Calculated properties

At the optB88-vdW//r2SCAN+rVV10 level, the reaction HfCp(NMe2)3 → Hf(C5H5)(NMe2)2* + NMe2* (HfCp(NMe2)3 = (cyclopentadienyl)tris(dimethylamido)hafnium) on bare amorphous HfO2 (1.19 nm² cell) (remark: not checked against measurements; one patch of a glass that a learned potential made) shows a ΔE, separated reactants → adsorbed products, annealed surface of -3.95 eV.
According to optB88-vdW//r2SCAN+rVV10, the reaction HfCl4 → HfCl3* + Cl* at a full inhibitor layer of pinacolborane (bound by HBpin → BC6H12O2* + ½ H2; 2.7 per nm²), less one molecule per cell, on clean W(110) (1.48 nm² surface unit cell) (remark: not checked against measurements; the inhibitors move aside, over an unknown barrier) has a ΔE‡ relative to the separated reactants of -2.59 eV, a transition-state energy relative to the adsorbed state of 0.21 eV, a transition-state energy difference between the inhibited and uninhibited surfaces (inhibited − uninhibited, each at its best site) of -0.15 eV and a reaction energy to the adsorbed products, relative to the separated reactants of -2.58 eV.
At the transition-state theory on rev-vdW-DF2//r2SCAN+rVV10 level, the reaction AlMe2(OiPr) → AlMe(OiPr)* + Me* (AlMe2(OiPr) = isopropoxodimethylaluminium) at a full inhibitor layer of acetylacetone (enol) (bound by Hacac → C5H7O2* + ½ H2; 2.7 per nm²) on clean Cu(111) (in-plane cell area 1.48 nm², pressure of the gas 10 Pa) (remark: not checked against measurements; from a constrained structure, not a true saddle; the inhibitors move aside, over an unknown barrier; the product can fall back, so it assumes a further step that takes 1 s; the top may be a constrained point on the way into the layer; with estimated vibrations) shows a log10 of the site-normalised net rate (s⁻¹) at 150 °C, parallel reactions not considered of -2.9.
At the r2SCAN+rVV10 level, the reaction Ru(tmm)(CO)3 → C7H5O3Ru* + H* (by C-H scission; Ru(tmm)(CO)3 = tricarbonyl(trimethylenemethane)ruthenium) at a full inhibitor layer of 1-hexene (bound by BuCHCH2 → C6H11* + ½ H2; 4.4 per nm²) on clean Ru(0001) (1.57 nm² surface unit cell) (remark: an unconfirmed saddle; the inhibitors move aside, over an unknown barrier) shows a length of the reacting C–H bond in the transition-state structure of 1.40 Å, a length of the reacting H–Ru bond in the transition-state structure of 1.78 Å and a length of the reacting C–Ru bond in the transition-state structure of 2.25 Å.
At the transition-state theory on ωB97M-V//r2SCAN+rVV10 level, the reaction Ru(EtCp)2 → RuC14H17* + H* (Ru(EtCp)2 = bis(ethylcyclopentadienyl)ruthenium) at a full inhibitor layer of (dimethylamino)trimethylsilane (bound by SiMe3(NMe2) → SiC3H9* + C2H6N*; 0.7 per nm²) on dried amorphous SiO2 surface exposing strained Si sites (free OH density 1.4 nm⁻²) (in-plane cell area 1.45 nm², pressure of the gas 10 Pa) (remark: not checked against measurements; an unconfirmed saddle; one patch of a glass that a learned potential made; the slab has a lower form; with estimated vibrations) shows an Arrhenius E_a of the reaction from the adsorbed state at 250 °C of 2.22 eV, a log10(k/s⁻¹) from the adsorbed state at 250 °C of -10.4, a log10(k_rev/s⁻¹) at 250 °C of -0.3 and a log10 of the one-way (forward) rate per site in s⁻¹ at 250 °C, with no reverse reaction of -14.6.
At the transition-state theory on r2SCAN+rVV10 level, H2 adsorbed on a full inhibitor layer of trimethoxy(propyl)silane (bound by Si(nPr)(OMe)3 → SiC6H15O3* + ½ H2; 1.8 per nm²) on clean Pt(111) (in-plane cell area 1.67 nm², pressure of the gas 10 Pa) (remark: this method missed its lab check on layers' densities and losses) shows a base-10 logarithm of the equilibrium fractional coverage of the intact adsorbate at 250 °C, without reactions of -8.1.
At the transition-state theory on rev-vdW-DF2//r2SCAN+rVV10 level, the reaction [C6H5O3P]H* + Ru(EtCp)2 → [C6H5O3P]Ru(EtCp)* + EtCpH (Ru(EtCp)2 = bis(ethylcyclopentadienyl)ruthenium) at a full inhibitor layer of phenylphosphonic acid (bound by PhPO3H2 → PC6H6O3* + ½ H2; 4.5 per nm²) on bare TiN(100) (1.78 nm² cell, gas at 10 Pa) (remark: not checked against measurements; from a constrained structure, not a true saddle; its electronic state is in doubt; the final products' energy is unknown; with estimated vibrations) shows a log10 of the site-normalised net rate (s⁻¹) at 150 °C, parallel reactions not considered of -78.7, a log10 of the site-normalised net rate (s⁻¹) at 250 °C, parallel reactions not considered of -63.9 and a log10 of the site-normalised net rate (s⁻¹) at 350 °C, parallel reactions not considered of -53.7.
According to optB88-vdW//r2SCAN+rVV10, the reaction N-H* + Ru(dmbd)(CO)3 → N-Ru(CO)3(dmbd·H)* (Ru(dmbd)(CO)3 = tricarbonyl(2,3-dimethylbutadiene)ruthenium) on amorphous Si3N4 with 4.3 F and 4.3 NH per nm² (1.16 nm² cell) (remark: r2SCAN+rVV10 missed its lab check on barriers; its edge-sharing tetrahedra may be unusually reactive; one patch of a glass that a learned potential made; the slab has a lower form) has a transition-state energy relative to the adsorbed state of 1.92 eV and a ΔE‡ relative to the separated reactants of 0.96 eV.
According to optB88-vdW//r2SCAN+rVV10, MoO2Cl2 adsorbed on a full inhibitor layer of butanethiol (bound by BuSH → C4H9S* + ½ H2; 7.0 per nm²) on clean Rh(111) (0.99 nm² surface unit cell) (remark: not checked against measurements; its electronic state is in doubt; r2SCAN+rVV10's magnetism here may be an artefact) has a molecular adsorption energy, E(surface + molecule) − E(surface) − E(molecule) of -0.58 eV.
According to transition-state theory on rev-vdW-DF2//r2SCAN+rVV10, the reaction MoO2Cl2 → MoOCl2* + O* at a full inhibitor layer of butanethiol (bound by BuSH → C4H9S* + ½ H2; 5.9 per nm²), less one molecule per cell, on bare Mo(110) (1.54 nm² cell, gas at 10 Pa) (remark: not checked against measurements; from a constrained structure, not a true saddle; its electronic state is in doubt; the top may be a constrained point on the way into the layer; with estimated vibrations) has a log10(k_rev/s⁻¹) at 400 °C of -9.7 and a log10 of the probability of reaction per gas-surface collision at 400 °C of -1.4.
According to transition-state theory on rev-vdW-DF2//r2SCAN+rVV10, the reaction Ru(dmbd)(CO)3 → Ru(dmbd)(CO)2* + CO* (Ru(dmbd)(CO)3 = tricarbonyl(2,3-dimethylbutadiene)ruthenium) on NiSi(010) without adsorbates, in the Pnma convention that takes b as the shortest axis (in-plane cell area 1.13 nm², pressure of the gas 10 Pa) (remark: this method missed its lab check on sticking probabilities; a lower, reacted state exists; the slab has a lower form) has a log10(k_rev/s⁻¹) at 250 °C of 6.6.
According to HSE06-D3(BJ)//r2SCAN+rVV10, the reaction Ru(tmm)(CO)3 → Ru(tmm)(CO)2* + CO (Ru(tmm)(CO)3 = tricarbonyl(trimethylenemethane)ruthenium) on Cl-capped silicon (100)-(2×1) surface, one Cl on each atom of the dimers (1.18 nm² surface unit cell) (remark: not checked against measurements) has a reaction energy to the adsorbed products, relative to the separated reactants of 1.07 eV, an E(separated products) − E(separated reactants) of 1.23 eV and a desorption energy of the gaseous by-product of 0.16 eV.